DFT results

r2SCAN gives BaMgAg2Au [No. 44] a principal EFG component Vzz at the Au site of -19.3 ×10²¹ V/m², an Au-site field-gradient asymmetry parameter of 0.38, a magnitude of e²qQ/h at the Au site of 255 MHz and an Au NQR frequency ν_NQR (highest line) of 131 MHz. r2SCAN gives CaYIrGa [No. 38] a principal EFG component Vzz at the Ir site of 21.6 ×10²¹ V/m², an Ir-site field-gradient asymmetry parameter of 0.30, a magnitude of e²qQ/h at the Ir site of 427 MHz and an Ir NQR frequency ν_NQR (highest line) of 217 MHz.